- rhombohedral CaGe2P2 in R-3m: DFT-HSE06 DOS within ~0.2 eV of EF 0.049 states/eV per atom
- orthorhombic Al2As2NSb in Imm2: DFT (LDA) DOS within ~0.2 eV of EF 0.297 states/eV per atom
- Mg5NiIn in P4/mmm: GAM DOS within ~0.2 eV of EF 0.406 states/eV per atom
- cubic Cu-Cd compound Cu7Cd in Fm-3m: DFT-PBEsol DOS within ~0.2 eV of EF 0.311 states/eV per atom
- orthorhombic As4TeY5 in Immm: BEEF-vdW DOS within ~0.2 eV of EF 0.198 states/eV per atom
- C15b MgNi4Y, uniaxial strain ε = +2% along [110]: DFT (LDA) DOS within ~0.2 eV of EF 0.874 states/eV per atom
- NiPt5Zn4 in P4/mmm: DFT-HSE06 DOS within ~0.2 eV of EF 0.208 states/eV per atom, spin polarization P close to the Fermi level -8.89 %, largest atomic spin magnetic moment 1.383 μB
- monoclinic Au2CdGeSe3Te in Cm: DFT-PBEsol DOS within ~0.2 eV of EF 0.052 states/eV per atom
- Mg2Lu2Pt3 in R-3m, on the lattice of Mg2Sc2Pt3: DFT-r2SCAN DOS within ~0.2 eV of EF 0.429 states/eV per atom
- tetragonal Ti-Ta compound Ti2Ta5 in I4/mmm, -1.2% (100) biaxial strain: DFT-PBEsol DOS within ~0.2 eV of EF 1.631 states/eV per atom, elastic strain energy 3.903 meV/atom, avg. in-plane stress (+ = tension) -2.694 GPa
- FeB-type BMn, uniaxial strain ε = -1.5% along [010]: DFT-r2SCAN DOS within ~0.2 eV of EF 0.226 states/eV per atom, spin polarization P close to the Fermi level 2.16 %, largest atomic spin magnetic moment 2.185 μB
- Sr2Pt4AgSb3 in P-4m2: OFR2 (remark: doubtful) DOS within ~0.2 eV of EF 0.381 states/eV per atom
- orthorhombic manganese boride (MnB4) in Immm, [001], [100] shear strain component = +1.5%: DFT-r2SCAN DOS within ~0.2 eV of EF 0.099 states/eV per atom, spin polarization P close to the Fermi level -21.25 %, largest atomic spin magnetic moment 0.716 μB, elastic strain energy 1.272 meV/atom, shearing stress (τ) 3.729 GPa
- hexagonal ytterbium gold boride (YbAu3B2) in P6/mmm: DFT-r2SCAN (remark: doubtful: two programs disagree under PBEsol) DOS within ~0.2 eV of EF 0.395 states/eV per atom
- SiC in P-4m2: LDA+SOC DOS within ~0.2 eV of EF 0.245 states/eV per atom
- SrPtSn3 in I4mm, on the lattice of SrPtGe3: DFT-r2SCAN DOS within ~0.2 eV of EF 0.257 states/eV per atom
- orthorhombic palladium boride (Pd2B) in Pnnm, uniaxial strain ε = -1.6% along [010]: AM05 DOS within ~0.2 eV of EF 0.280 states/eV per atom
- orthorhombic AsCaFePRh in Imm2, [010], [001] shear strain component = +2.25%: DFT-PBEsol (remark: doubtful: it relaxed to a cell whose proportions differ from the given one's by over 8%) DOS within ~0.2 eV of EF 0.487 states/eV per atom, elastic strain energy 1.518 meV/atom, shearing stress (τ) 1.412 GPa
- tetragonal Nb-Ta-Mo compound Nb3TaMo4 in P4/mmm: DFT-PBEsol DOS within ~0.2 eV of EF 0.632 states/eV per atom, modulus of rigidity (Hill average) 87.26 GPa, Young's modulus (Voigt–Reuss–Hill average) 233.1 GPa, C11 410.8 GPa, C12 148.8 GPa, C13 149.4 GPa
- hexagonal strontium nickel copper silicide (SrNiCuSi) in P63mc: v2-sregTM DOS within ~0.2 eV of EF 0.446 states/eV per atom
- ZrAgZn2 in Fm-3m: N12-SX DOS within ~0.2 eV of EF 0.338 states/eV per atom, Fermi-surface average of vF 7.026 10⁵ m/s
- cubic manganese iron indium oxide (Mn6FeInO2) in Fm-3m, -3.6% (001) biaxial strain: DFT-r2SCAN DOS within ~0.2 eV of EF 0.467 states/eV per atom, spin polarization P close to the Fermi level -42.07 %, largest atomic spin magnetic moment 3.716 μB, elastic strain energy 14.87 meV/atom, avg. in-plane stress (+ = tension) -5.348 GPa
- YHfSb in P4/nmm: DFT-PBEsol DOS within ~0.2 eV of EF 0.832 states/eV per atom, modulus of rigidity (Hill average) 43.98 GPa, Young's modulus (Voigt–Reuss–Hill average) 114.1 GPa, C11 125.2 GPa, C12 86.93 GPa, C13 61.74 GPa
- cubic Dy-Li-Pb compound DyLi2Pb in Fm-3m: DFT-PBEsol (remark: doubtful) DOS within ~0.2 eV of EF 1.957 states/eV per atom